Computed values

PbFI/In2Se3-oct vdW heterojunction
functional: r²SCAN+rVV10 with HSE06 band edges
remark: this method failed a lab check: barrier for holes
valence band offset (In2Se3-oct relative to PbFI): 0.025 eV

GeSe/PbBi2Te4 vdW heterojunction
functional: r²SCAN+rVV10 with HSE06 band edges
remark: unreliable, as it has next to no gap; this method failed a lab check: barrier for holes
valence band offset (PbBi2Te4 relative to GeSe): -0.485 eV